Simulation summary

AsTeSe2 (P1) was studied in r²SCAN+rVV10, where its electrons per atom (filled shells, As 4s) equals 1.8, its band centre from the valence band top (filled shells, As 4s) equals -10.79 eV, its electrons per atom (filled shells, As 4p) equals 2.9, its electrons per atom (filled shells, Te 5s) equals 1.9, its band centre from the valence band top (filled shells, Te 5s) equals -11.05 eV and its electrons per atom (filled shells, Te 5p) equals 3.9.
Within r2SCAN meta-GGA, MnCu₅Sn₂ (P4/mmm, #123) (remark: metallic, and in good metals electrons carry most of the heat) is found to have a bulk over shear modulus of 4.60, a longitudinal sound speed of 4.10 km/s, a transverse sound speed of 1.68 km/s, a mean sound speed of 1.91 km/s, a Debye temperature of 233 K and a minimum lattice thermal conductivity of 0.70 W/(m K).
YRu₂RhGa₄ (R3̄m, #166) was studied in r2SCAN meta-GGA, where its reflectance (450 nm) equals 47 %, its reflectance (550 nm) equals 53 %, its reflectance (633 nm) equals 53 % and its reflectance (650 nm) equals 53 %.
Ca2NiPt3Sb4 (P-4m2) was studied in r2SCAN meta-GGA, where its field gradient Vzz (Ca) equals 0.61 ×10²¹ V/m², its field gradient's asymmetry (Ca) equals 0.38, its quadrupole coupling size (Ca) equals 0.597 MHz, its highest NQR line (Ca) equals 0.126 MHz, its field gradient Vzz (Ni) equals -0.61 ×10²¹ V/m² and its field gradient's asymmetry (Ni) equals 0.00.
BaCu₃As₂ (C2/m, #12) was studied in r2SCAN meta-GGA, where its formation energy equals -0.51 eV/atom.
Cu₂Al (P3̄m1, #164) was studied in r2SCAN meta-GGA, where its mean Bader charge (Cu) equals -0.80 e and its mean Bader charge (Al) equals 1.59 e.
SrAsSe2F (P4/nmm) was studied in r²SCAN+SOC, where its r2SCAN gap with the coupling equals 0.27 eV.
Within r²SCAN+rVV10 shifted to the HSE06 gap, C6H24B2CrN2 (C2/c) is found to have a refractive index at 589 nm (at 38° from c) of 1.59, a refractive index at 589 nm (along b) of 1.61 and a refractive index at 589 nm (at 12° from a) of 1.61.
Hg3SnH4 (P-1) was studied in r2SCAN meta-GGA, where its interband ε2 (0.5 eV) equals 52, its interband ε2 (0.75 eV) equals 40, its interband ε2 (1 eV) equals 28, its interband ε2 (1.25 eV) equals 16, its interband ε2 (1.5 eV) equals 11 and its interband ε2 (2 eV) equals 5.1.
Within r2SCAN meta-GGA, Ca2IrO4 (I41/acd) is found to have an electrons per atom (filled shells, Ir 5d) of 6.7, a band centre from the Fermi level (filled shells, Ir 5d) of -3.72 eV, an electrons per atom (filled shells, O 2p) of 5.1 and a band centre from the Fermi level (filled shells, O 2p) of -4.08 eV.
CsICl₆ (C2/c, #15) was studied in r²SCAN+rVV10, where its distance to the next valence band equals 0.08 eV.
La₅B₂O₂N₄ (C2/m, #12) was studied in r2SCAN meta-GGA, where its quadrupole coupling size (O) equals 0.632 MHz and its highest NQR line (O) equals 0.178 MHz.
Within r2SCAN meta-GGA, Ru-99 Mossbauer data on ordered Ta₁.₅Nb₁.₅Ru (Immm, #71) is found to have an isomer shift against Ru metal (Ru) of -0.04 mm/s, a quadrupole coupling (Ru) of -0.53 mm/s, a field gradient Vzz (Ru) of -6.80 ×10²¹ V/m² and a field gradient's asymmetry (Ru) of 0.01.
Within r2SCAN meta-GGA, Rh₆CuZn₅ (Immm, #71) is found to have a states at the Fermi level per eV per atom of its element (Rh 4d) of 1.24, a states at the Fermi level per eV per atom of its element (Cu 3d) of 0.97 and a states at the Fermi level per eV per atom of its element (Zn 3d) of 0.028.
CoS (C2/m, #12) was studied in HSE06 hybrid DFT, where its calculated band gap equals 0.93 eV.
Within r2SCAN meta-GGA, PtAuAl4 (P4/mmm) is found to have a states at the Fermi level per eV per atom of its element (Pt 5d) of 0.16, a states at the Fermi level per eV per atom of its element (Au 5d) of 0.065 and a states at the Fermi level per eV per atom of its element (Al 3p) of 0.36.